PET-OMAD-S (machine-learned potential) run on HgZn2SeTe2 (Pm, no. 6) finished: formation energy per atom = -0.4 eV per atom